Simulation summary

With rev-vdW-DF2, we obtain for an ordered monolayer of the sulfonic acid C8H18O3S (R-SO3H → RSO3* + ½ H2, R = octyl) on bare Ir(111) (5.24 molecules per nm², 1 per cell) (remark: not checked against measurements) a work function of the bare surface of 5.79 eV.

With rev-vdW-DF2, we obtain for an ordered monolayer of C6H6O (R-OH → RO* + H*, R = phenyl, H* on a surface anion) on adsorbate-free RuO2(110) (coverage 2.55 molecules nm⁻², 1 per surface cell) (remark: not checked against measurements; r2SCAN+rVV10's magnetism here may be an artefact) a work function of the bare surface of 5.68 eV.